Computed values

crystal; space group; case; functional; remark; maximum zone-center phonon frequency (no LO-TO splitting) [1/cm]
CoRuY₄; I422, #97; cell parameters taken from Sc₄RuCo; HSE06; without LO-TO splitting; 247
Cd2Zn2STe3; P3m1; -; AM05; without LO-TO splitting; 289
ordered SrLiSi₀.₅Ge₀.₅; P4mm, #99; -; HSE06; without LO-TO splitting; 366
GeHfIrLi; F4̄3m, #216; -; PBEsol; without LO-TO splitting; 398
Co₃CuTa₂; R3̄m, #166; [0001], [11̄00] shear strain component = +2.25%; CHGNet 0.3.0 (machine-learned potential); without LO-TO splitting; 289
MoNb₄; I4/m, #87; +1% biaxial strain parallel to (001); PET-OMAD-S (machine-learned potential); without LO-TO splitting; 209
Al₄Co₃Ru; P4/mmm, #123; -; PBEsol; without LO-TO splitting; 419
IrO₄Pd; Cmmm, #65; +2.25% biaxial strain parallel to (001); PBEsol; "doubtful; without LO-TO splitting"; 683
SnSi3Ge4; P3m1; -; PBEsol; without LO-TO splitting; 447
4H-Ag; -; -; LDA; without LO-TO splitting; 191
kesterite Cu₂GeS₄Zn; I4̄, #82; +1% biaxial strain parallel to (100); PET-OMAD-S+D3(BJ) (machine-learned potential); without LO-TO splitting; 373
CNTiV; R3m, #160; -; r²SCAN; without LO-TO splitting; 717
Al₂Ru; Fddd, #70; -; PBEsol; without LO-TO splitting; 470
Al₂Ir₅La; I4/mmm, #139; -; PBEsol; without LO-TO splitting; 370
Pb4MgSe2Te3; R3m; -; HSE06; without LO-TO splitting; 212
CsNaO₄Os; I4̄, #82; cell parameters taken from RbNaOsO₄; optPBE-vdW; without LO-TO splitting; 853